rev-vdW-DF2 run on reaction Ru(C6H6)(chd)* → Ru(cyclo[CCHCHCHCHCH])(chd)* + H* on Al-terminated RuAl(100) precovered with 16.1 H per nm², 1.61 nm² cell, chd: 1,3-cyclohexadiene (remark: this method missed its lab check on clean surfaces' barriers; the barrier may be too high, as the path starts above the reactants' lowest state; it binds differently on the clean surface) finished: energy of the transition state less that on the clean surface, both relative to the gas = -0.25 eV
r2SCAN+rVV10//rev-vdW-DF2 run on the reaction SiH2Cl2* → SiHCl2* + H* on Ru/Si-terminated CsCl-type RuSi(110) precovered with 14.4 Si per nm², 0.97 nm² cell (remark: the same calculation in rev-vdW-DF2 missed its lab check on clean surfaces' barriers; it binds differently on the clean surface) finished: energy of the transition state less that on the clean surface, both relative to the gas = 1.95 eV
optB88-vdW//rev-vdW-DF2 run on Al(CH3)2Cl(a) → Al(CH3)Cl(a) + CH3(a) on Al-terminated Al3Ta(110) with 8.6 adsorbed CH3O per nm², in-plane cell area 1.4 nm² (remark: the same calculation in rev-vdW-DF2 missed its lab check on clean surfaces' barriers; the layer has a lower arrangement that the search missed; the surface itself rearranges; the layer rearranges into a higher form than its reference, and a lower one may exist; the clean surface was searched harder than the layer; it binds differently on the clean surface; the clean surface's value is doubtful) finished: energy of the transition state less that on the clean surface, both relative to the gas = 1.89 eV
r2SCAN+rVV10//rev-vdW-DF2 run on MoO2Cl2* + H* → MoO2Cl* + HCl* step on Si-terminated Mo3Si(110) bearing a H precoverage of 14.8 atoms per nm², in-plane cell area 1.35 nm² (remark: the same calculation in rev-vdW-DF2 missed its lab check on clean surfaces' barriers; the layer rearranges into a higher form than its reference, and a lower one may exist) finished: energy of the transition state less that on the clean surface, both relative to the gas = -0.01 eV